Computed values

gas-phase ion-pair formation e⁻ + SnMe2(vinyl) → SnMe(vinyl)⁺ + CH3⁻ + e⁻ / PBE0-D3(BJ)//ωB97X-D3(BJ) (remark: not checked against measurements) / thermochemical onset at 0 K: 9.28 eV
gas-phase ion-pair dissociation e⁻ + CH₂FCH₂F → CH₂FCHF⁺ + H⁻ + e⁻, parent molecule: 1,2-difluoroethane / B2GP-PLYP-D3(BJ)//ωB97X-D3(BJ) (remark: not checked against measurements) / thermochemical onset at 0 K: 12.12 eV
the gas-phase dissociative ionization e⁻ + NiCpF → NiCp + F⁺ + 2 e⁻ / r²SCAN-D4//ωB97X-D3(BJ) (remark: not checked against measurements) / thermochemical onset at 0 K: 23.06 eV
the gas-phase ion-pair formation e⁻ + Rh(N2) → Rh⁻ + N2⁺ + e⁻ / B2GP-PLYP-D3(BJ)//ωB97X-D3(BJ) (remark: not checked against measurements; an atom's spin-orbit lowering may be too small) / thermochemical onset at 0 K: 15.58 eV
gas-phase ion-pair formation e⁻ + SiMeCl → SiCl⁺ + CH3⁻ + e⁻ / CCSD(T)//ωB97X-D3(BJ) (remark: not checked against measurements) / thermochemical onset at 0 K: 10.35 eV
gas-phase dissociative electron attachment e⁻ + MoMe6 → MoMe5 + CH3⁻ / B2GP-PLYP-D3(BJ)//ωB97X-D3(BJ) (remark: not checked against measurements) / thermochemical onset at 0 K: 1.10 eV
EI fragmentation of gaseous Zn(SiH₃) to Zn⁺ (Zn(SiH₃) + e⁻ → Zn⁺ + SiH₃ + 2e⁻) / PBE0-D3(BJ)//ωB97X-D3(BJ) (remark: not checked against measurements) / thermochemical onset at 0 K: 9.98 eV
gas-phase ion-pair formation e⁻ + GaMe2F → GaMe2⁺ + F⁻ + e⁻ / CCSD(T)//ωB97X-D3(BJ) (remark: not checked against measurements) / thermochemical onset at 0 K: 8.51 eV
RuO₂H⁻ formation by electron attachment to gas-phase RuO₂H₂ with loss of a neutral hydrogen atom / r²SCAN-D4//ωB97X-D3(BJ) (remark: not checked against measurements) / thermochemical onset at 0 K: 0.36 eV
the gas-phase dissociative electron attachment e⁻ + MoH(CO)2 → Mo(CO)2 + H⁻ / B2GP-PLYP-D3(BJ)//ωB97X-D3(BJ) (remark: not checked against measurements; a ground state's spin is unsure) / thermochemical onset at 0 K: 2.22 eV
the gas-phase dissociative ionization e⁻ + SnH(CF3) → Sn(CF3) + H⁺ + 2 e⁻ / ωB97M-V//ωB97X-D3(BJ) (remark: not checked against measurements) / thermochemical onset at 0 K: 16.04 eV
gas-phase dissociative ionization e⁻ + AlH2(SMe) → AlH(SMe) + H⁺ + 2 e⁻ / ωB97M-V//ωB97X-D3(BJ) (remark: not checked against measurements) / thermochemical onset at 0 K: 17.08 eV
gas-phase ion-pair formation e⁻ + Sn(iPr)(NMe2) → Sn(NMe2)⁺ + iPr⁻ + e⁻ / B2GP-PLYP-D3(BJ)//ωB97X-D3(BJ) (remark: not checked against measurements) / thermochemical onset at 0 K: 8.65 eV
gas-phase dissociative ionization e⁻ + Si2H5(NiPr2) → SiH3SiH2N(CH(CH3)2)CHCH3 + CH3⁺ + 2 e⁻, parent molecule: (diisopropylamino)disilane / CCSD(T)//ωB97X-D3(BJ) (remark: not checked against measurements) / thermochemical onset at 0 K: 13.22 eV
gas-phase dissociative electron attachment e⁻ + SeMe(iPr) → SeMe⁻ + iPr / B2GP-PLYP-D3(BJ)//ωB97X-D3(BJ) (remark: not checked against measurements) / thermochemical onset at 0 K: 0.81 eV
the gas-phase dissociative ionization e⁻ + SiMe2Ph → SiMe2 + Ph⁺ + 2 e⁻ / r²SCAN-D4//ωB97X-D3(BJ) (remark: not checked against measurements) / thermochemical onset at 0 K: 11.53 eV
the gas-phase dissociative ionization e⁻ + GaMe(OH)2 → GaMe(OH)⁺ + OH + 2 e⁻ / ωB97M-V//ωB97X-D3(BJ) (remark: not checked against measurements) / thermochemical onset at 0 K: 11.14 eV
gas-phase dissociative ionization e⁻ + tBuNH2 → tBu + NH2⁺ + 2 e⁻, parent molecule: tert-butylamine / r²SCAN-D4//ωB97X-D3(BJ) / thermochemical onset at 0 K: 14.27 eV
the gas-phase ion-pair formation e⁻ + iPrOH → OiPr⁺ (rearranged) + H⁻ + e⁻, parent molecule: isopropanol / ωB97M-V//ωB97X-D3(BJ) (remark: not checked against measurements) / thermochemical onset at 0 K: 9.22 eV
capture of a free electron by vapor-phase Ti(SiH₃)₄ with dissociation to Ti(SiH₃)₃⁻ + SiH₃ / CCSD(T)//ωB97X-D3(BJ) (remark: not checked against measurements; a large triples correction) / thermochemical onset at 0 K: -0.73 eV
capture of a free electron by vapor-phase MoCl₅(NCO) with dissociation to MoCl₅⁻ + NCO / ωB97M-V//ωB97X-D3(BJ) (remark: not checked against measurements; far from the other functionals) / thermochemical onset at 0 K: -3.13 eV
gas-phase dissociative ionization e⁻ + GeCl3(dmae) → GeCl2(dmae)⁺ + Cl + 2 e⁻, dmae: 2-dimethylaminoethoxo / B2GP-PLYP-D3(BJ)//ωB97X-D3(BJ) (remark: not checked against measurements) / thermochemical onset at 0 K: 9.32 eV
gas-phase electron–BCl(OH₂) collision process yielding the B(OH₂)⁺ fragment ion, a neutral Cl atom and 2 free electrons / CCSD(T)//ωB97X-D3(BJ) (remark: not checked against measurements) / thermochemical onset at 0 K: 11.32 eV
gas-phase dissociative ionization e⁻ + SnCl3(StBu) → SnCl2(StBu) + Cl⁺ + 2 e⁻ / ωB97M-V//ωB97X-D3(BJ) (remark: not checked against measurements) / thermochemical onset at 0 K: 16.61 eV